First-principles data

orthorhombic LiIr3 (Imm2, orthorhombic), (110) top surface, current in that plane and perpendicular to [001], single crystal with fully diffuse surfaces by r2SCAN + a Boltzmann size-effect model (remark: not checked against measurements; its bulk resistivity comes from a calculation that missed its lab check) -> square-wire resistivity at 295 K and 5 nm linewidth 42.4 micro-ohm cm, square-wire resistivity at 295 K and 10 nm linewidth 32.0 micro-ohm cm, square-wire resistivity at 295 K and 20 nm linewidth 26.6 micro-ohm cm
MoPt2-type WPt2, (110) top surface, current in that plane and perpendicular to [1-11], single crystal with fully diffuse surfaces by r2SCAN + a Boltzmann size-effect model (remark: not checked against measurements; its bulk resistivity comes from a calculation that missed its lab check) -> square-wire resistivity at 295 K and 5 nm linewidth 45.9 micro-ohm cm, square-wire resistivity at 295 K and 10 nm linewidth 34.1 micro-ohm cm, square-wire resistivity at 295 K and 20 nm linewidth 27.9 micro-ohm cm